First-principles data

compound & space group & system & theory & remark & result \\
\hline
Ru on the Ni site at the Σ3 (111)[1$\bar{1}$0] symmetric tilt grain boundary of CsCl-type NiAl & - & 1.76 solute atoms/nm² & r2SCAN meta-GGA & - & minimum Ru-Al distance 2.52 angstrom; minimum Ru-Ni distance 2.78 angstrom; Bader charge on the ruthenium solute -2.92 e; increase in normal expansion over the pure, solute-free grain boundary 0.02 angstrom \\
HfZrO4 & Pc & Al on Zr's site next to N on O's site, polar orthorhombic phase, Hf and Zr in alternate (001) planes, charge +1, at a 3-fold site of O, C1 symmetry, atom: the defect's N, with 1 O, 1 Al and 1 Hf as neighbours & r2SCAN meta-GGA & - & largest eigenvalue of the on-site force-constant matrix (all other atoms held fixed) 23.8 eV/Å²; middle eigenvalue of the on-site force-constant matrix with all other atoms held fixed 18.7 eV/Å²; on-site force constant along the softest direction (all other atoms fixed) 7.78 eV/Å² \\
P on C's site with added H near the interface of SiO2 on 4H-SiC(11-20) & - & 2.1 Å into the 4H-SiC from interface 1 & TASK & one site in one model; a metastable level in HSE06; its depth differs with its charge; the same calculation in HSE06 missed its lab check & position of the +1/0 charge transition level relative to the valence-band maximum of 4H-SiC 0.33 eV \\
hydroxylated α-Al2O3(0001), with 5.1 terminal OH and 5.1 bridging OH per nm² & - & surface O atom (bonded to 2 H; accepting an H bond from O, donating an H bond to F, donating an H bond to O; 0.2 Å above the adsorbate-free surface's top heavy atom) beside reacted HF (split into F (on Al) and H2O (with OH from the slab, with no bond to the surface)), coverage 0.73 per nm² & HSE06 ΔSCF on r2SCAN+rVV10 geometries & its lab check passed, but had no case like this; other products may be lower & binding energy E$_{b}$ of the oxygen 1s level with respect to the vacuum level of the surface without adsorbates (calibrated to one measured line) 538.58 eV; ΔBE(O 1s) vs. the substrate peak 2.09 eV \\
hydroxylated m-HfO$_{2}$($\bar{1}$11) (terminal OH 2.3 nm⁻², bridging OH 2.3 nm⁻²) & - & one impact of a neutral 25 eV Ar atom, incident along the normal, aimed at a point 0.1 Å from the highest Hf atom, on a line that passes 1.78 Å from O 0.7 Å below the top and 0.10 Å from Hf 1.7 Å below the top, slab at 0 K, depths below the host's highest atom, negative above it & r2SCAN molecular dynamics & one trajectory, not a mean & distance from the projectile to the nearest atom at 39.7 fs 2.21 angstrom; distance from the projectile to the nearest atom at 48.7 fs 2.85 angstrom; distance from the projectile to the nearest atom at 57.7 fs 3.07 angstrom \\
amorphous multicomponent oxide with In, Ga and Zn cations in a mole ratio of 1:4:1 & - & O atom (neighbours Ga at 1.79 Å (which has 4 O), Zn at 1.93 Å (4 O), Zn at 1.95 Å (5 O)), pristine, quenched model 7, 1 eV broadening, energies calibrated against the measured ZnO peak & LAK with a full core hole on r2SCAN geometries & not checked against measurements; a learned potential made the glass & O K-edge absorption cross section at the 1st of 4 peaks 0.92 Mb; maximum cross-section σ$_{max}$ of O K-edge absorption peak 2 of 4 0.87 Mb; O K-edge XANES intensity at the top of peak 3 of 4 (as a cross section) 0.48 Mb; oxygen K-edge X-ray absorption cross section at peak 4 of 4 0.43 Mb \\
beta-Si$_{3}$N$_{4}$ (0001) (clean surface) & - & C atom (in C5H5Mg; bonded to H and 2 C, and to N of the surface) of reacted MgCp2 (split into C5H5Mg (on N and Si) and C5H5 (on Si)), coverage 0.67 × 10¹⁴ cm⁻² & PBEsol ΔSCF on r2SCAN+rVV10 geometries & its lab check passed, but had no case like this; the surface is metastable, as it has a lower form; other products may be lower & binding energy E$_{b}$ of the carbon 1s level with respect to the vacuum level of the surface without adsorbates (calibrated to one measured line) 291.66 eV \\
La-doped tetragonal (P42/nmc) ZrO$_{2}$ with La on 6.25% of cation sites and compensating vacancies on 1.56% of O sites & - & epitaxially strained to the (111) plane of the polar phase at +2% biaxial strain, in its own lowest-energy orientation, single Zr$_{30}$La$_{2}$O$_{63}$ SQS & HSE06 on r2SCAN+rVV10 geometries & the same calculation in r2SCAN+rVV10 missed its lab check; the tetragonal cell is distorted, and is tetragonal only on average & ΔE vs. polar Pca21 film -5.5 meV per formula unit \\
gaseous Te(SiMe3)F & - & name: fluoro(trimethylsilyl)tellurium & binary-encounter-Bethe (BEB) theory on G0W0 levels//ωB97X-D3(BJ) & this method missed its lab check & maximum total EI cross section 19.1 Å² \\
CHN(CH)CH$_{2}$CH$_{2}$N on Co/Si-terminated CoSi$_{2}$(110) & - & - & rev-vdW-DF2 & - & minimum adsorbate–surface C–Si distance 1.86 angstrom; minimum adsorbate–surface C–Co distance 2.17 angstrom; minimum adsorbate–surface N–Si distance 1.75 angstrom; maximum C-N bond length within the adsorbate 1.46 angstrom; d(C–C) in the adsorbate 1.57 angstrom \\
AlN(10-10), with one NH2 on each top Al and one H on each top N & - & reaction N-AlCl2* + NH2 → N-AlCl(NH2)* + Cl (ligand's substitution by a radical; following N-H* + AlCl3 → N-AlCl2* + HCl; the grafted Al is bonded to one N and two NH2 of the surface), 0.93 nm² cell & r2SCAN+rVV10 & - & ΔZPE (adsorbed reactants → transition state) 0.04 eV; ZPE contribution to the barrier height measured from the separated reactants 0.09 eV; zero-point correction to the adsorption energy of the unreacted molecule 0.06 eV; ΔZPE (separated reactants → separated products) 0.16 eV \\
C$_{2}$H$_{4}$ adsorption complex on clean Cu(100) & - & molecularly adsorbed at 0.99 per nm² & r2SCAN+rVV10 & - & shortest C-Cu bond length between adsorbate and surface 2.18 angstrom; largest change in C–C bond distance upon adsorption 0.044 angstrom; largest change in C-H bond length on adsorption 0.003 angstrom \\
monolayer of MoS2, then modified (S replaced by Cl: 2.9 per nm²) & - & recoil ejection of Mo from the surface, kick along the outward normal to the Mo atom, which has 4 Mo-S and 2 Mo-Cl bonds to the surface and lies 1.90 Å below the highest atom, 1.40 nm² cell at 0 K & r2SCAN molecular dynamics & not checked against measurements & residual outward E$_{trans}$ of escaped MoCl$_{2}$S (est., E$_{recoil}$ = 12.14 eV) 0.92 eV; residual outward E$_{trans}$ of escaped MoCl$_{2}$S (est., E$_{recoil}$ = 12.81 eV) 0.51 eV \\
perovskite BaTiO3 with 1 Na for Ba and 1 Ta for Ti in 8 formula units & - & one quasi-random cell, stress-free & DFT-LDA & not checked against measurements & energy with respect to 0.875 BaTiO$_{3}$ + 0.125 NaTaO$_{3}$ in their perovskite phases 48.3 meV per formula unit \\
hydroxylated α-cristobalite SiO$_{2}$(101) (single silanols, 4.9 OH/nm²) & - & band of the O-H stretch of hydrogen-bonded OH bonded to Si (one mode per cell) at the reacting site after the step B-O-H* + HfCl4 → B-O-HfCl3* + HCl (earlier: BCl3 binds at O-H and loses Cl as HCl, then H2O replaces the grafted group's Cl with OH, releasing HCl (twice)), 1.6 nm² supercell & rev-vdW-DF2 & the product may have lower forms & average length of the stretching bonds 0.996 angstrom \\
low-density amorphous InGaZnO$_{4}$ (4.75 g/cm³) & - & H atom (neighbours Zn at 1.75 Å (which has 3 O), In at 1.98 Å (4 O), In at 2.02 Å (4 O); nearest O at 2.55 and 2.61 Å) at an O vacancy holding one H (charge 0; as H on metal; the missing O was bonded to 3 In; nearest metals In at 1.8 Å, In at 2.0 Å, In at 2.2 Å, Zn at 3.1 Å and Zn at 3.3 Å) & HSE06 on r2SCAN geometries & a learned potential made the glass; it may ionize in a larger cell; this form is never the stable one in HSE06 & s contribution to the local spin moment in the PAW sphere 0.038 electrons \\
TiN(001)/a-ZrO$_{2}$/TiN(001) stack with 5.2 extra O atoms per nm² & - & Zr atom (bonded to 6 O at 2.00 to 2.32 Å; 1.6 Å from the defect's centre; 5.4 Å into the amorphous ZrO2 from the electrode's outer plane) at an O vacancy (4.1 Å into the amorphous ZrO2 from the electrode's outer plane) in a stack & r2SCAN meta-GGA & one small model of the interface; includes a wider rearrangement of the stack; atoms move off their sites; a lower structure may be missing & Bader charge on Zr in the ground state 2.65 e \\
the transition state of the gas-phase protolysis Sn(CH3)2I2 + HI → Sn(CH3)I3 + CH4 & - & singlet path & ωB97X-D3(BJ) & - & length of the forming H–C bond 1.39 angstrom; MBO of the forming H–C bond 0.36 \\
cubic La2O3 & Ia-3 & interstitial Pd & r2SCAN with HSE06 band edges & a lower state may be missing; less sure for a partly filled d or f shell; r2SCAN misplaces the host's 4f levels; an unsure finite-size correction; a charge may not be stable; the host's gap may be too narrow & (3+/4+) defect level above the top of the valence band 1.00 eV; (3+/4+) defect level below the bottom of the conduction band 3.92 eV \\
In-Ga-O in the amorphous phase (In:Ga at. ratio 1:2) & - & Ga atom (bonded to 4 O; 3.80 Å from the defect) at an O vacancy holding two H (charge +2; as one H on metal and a hydroxyl; the missing O was bonded to 1 In and 2 Ga; nearest metals Ga at 1.9 Å, In at 2.2 Å, Ga at 2.5 Å, Ga at 2.8 Å and Ga at 3.6 Å) & LAK on r2SCAN geometries & such values missed their lab check; a learned potential made the glass & ⁷¹Ga NMR quadrupolar coupling parameter C_Q 20.6 MHz \\
3C-SiC & F-43m & C on Si's site next to C on Si's site, 3C polytype, charge +2, Cs symmetry, local vibrational mode: the 4th highest of 6, mostly of atoms other than the defect's C and C, in a phonon gap & r2SCAN meta-GGA & the structure may be metastable in r2SCAN & mode KE fraction on C at 1.61 Å from the defect C (maximum over 2 such atoms) 0.23; mode localisation by kinetic energy fraction on the more weakly participating of 2 C neighbours 1.61 Å from the defect's C 0.21 \\
anatase titania & I4$_{1}$/amd & Cr substituting for Ti, total magnetic moment 2 μB for q = +2 and 1 μB for q = +1 & DD-r2SCAN & the same atoms are lower as another defect; the spin is unsure; such values missed their lab check & ħω_eff, charge state q = +2, along the +2/+1 configuration coordinate 39 meV; structural relaxation energy of the q = +1 state from the atomic positions of the q = +2 state 1.36 eV; Huang–Rhys factor on the q = +1 potential energy surface, starting from the q = +2 structure 27; ħω_eff, charge state q = +1, along the +2/+1 configuration coordinate 46 meV; photoluminescence linewidth at 0 K for recombination of a conduction-band electron with the defect in charge state +2 0.61 eV \\
gas-phase protolysis Pt(CH3)3Cp + HCl → Pt(CH3)3Cl + CpH & - & - & ωB97X-D3(BJ) & - & d(Pt–Cl) of the new bond in the first product 2.33 angstrom; Mayer bond order between the newly bonded Pt and Cl atoms in the first product 0.75; partial atomic charge (Hirshfeld) on Pt in product 1 0.52 e; distance between the newly bonded H and C atoms in the second product 1.11 angstrom; Mayer bond index for the H-C bond formed in the second product 0.92 \\
Zn(C$_{2}$H$_{5}$)$_{2}$ coadsorbed with acac on Ru(0001) (acac preadsorbed at 2.5 nm⁻²) & - & 1.59 nm² cell, acac: acetylacetonate & RPBE//rev-vdW-DF2 & the same calculation in rev-vdW-DF2 missed its lab check on clean surfaces; an adsorbed state may be short-lived; only a state on top of the layer, and a chemisorbed one may have been missed & adsorbate binding energy (negative = attractive) 0.44 eV \\